- Zn2Ca3Ge4(010) (space group C2/m), 8.4 Å film: optB88-vdW work function Φ 3.62 eV
- GaIn5Se3S3 (space group Cm): rVV10 lowest optical-branch frequency at the BZ center (negative for an imaginary mode) 40.65 cm⁻¹
- zinc metavanadate (space group C2): r2SCAN onset of the high-absorption region (α ≥ 10/μm) 3.311 eV, reflectivity R(λ = 589 nm) 17.30 %, refractive index at a wavelength of 589 nm 2.425, optical extinction coefficient at a wavelength of 589 nm 0.000, refractive index at a wavelength of 193 nm 1.864, optical extinction coefficient at a wavelength of 193 nm 1.548
- HgC4N2H4Br2(100) (space group C2/m), 17.9 Å film: MS2 conduction band minimum below the vacuum level 3.64 eV